Calculated properties

r²SCAN gives substitutional Si on the P site at the In core of the Lomer edge dislocation in indium phosphide (No. 216) (Burgers vector 1/2⟨110⟩, line along ⟨110⟩, glide plane (001), core structure: 5/7 ring, one defect per 16.7 Å of line) (remark: the crystal between the cell's cores is strongly sheared) a dNN(Si) at the dislocation core, q = +1 of 2.62 Å, a Löwdin charge on Si at the dislocation core in charge state +1 of -0.24 e, a distance r from the core center, most stable site, charge state +1 of 2.4 Å and a Voronoi excess volume, before segregation, of its most favourable core site at charge +1 of 22.1 %.